Calculated properties

| crystal | system | method | remark | result |
|---|---|---|---|---|
| amorphous In-Ga-O with In:Ga = 1:1 | In atom (bonded to 5 O; 2.52 Å from the defect) at an O vacancy holding one H (charge +1; as H on metal; the missing O was bonded to 3 In; nearest metals In at 2.0 Å, In at 2.2 Å, In at 2.5 Å, Ga at 3.4 Å and In at 3.4 Å) | r²SCAN | such values missed their lab check, which had only other elements; a learned potential made the glass | quadrupole coupling C_Q of ¹¹⁵In 235 MHz; field-gradient asymmetry η 0.76 |
| reduced-density amorphous InGaZnO4 (ρ = 5.53 g cm⁻³) | In atom (bonded to 4 O; 3.69 Å from the defect) at an O vacancy holding one H (charge +1; as H on metal; the missing O was bonded to 1 In and 2 Zn; nearest metals Zn at 1.5 Å, Zn at 1.6 Å, In at 2.5 Å, Ga at 2.9 Å and Zn at 3.4 Å) | LAK on r2SCAN geometries | such values missed their lab check, which had only other elements; a learned potential made the glass | quadrupole coupling C_Q of ¹¹⁵In -204 MHz |
| amorphous InGaZnO_x (In/Ga/Zn molar ratio 4/1/1) | In atom (bonded to 5 O at 2.04 to 2.33 Å), defect-free, quenched sample 2 | r²SCAN | such values missed their lab check, which had only other elements; a learned potential made the glass | quadrupole coupling C_Q of ¹¹⁵In 109 MHz; field-gradient asymmetry η 0.73 |
| amorphous InGaZnO_x (In/Ga/Zn molar ratio 3/1/2) | In atom (bonded to 6 O at 2.14 to 2.42 Å), defect-free, quenched sample 4 | r2SCAN with semicore states | such values missed their lab check, which had only other elements; a learned potential made the glass | quadrupole coupling C_Q of ¹¹⁵In 137 MHz |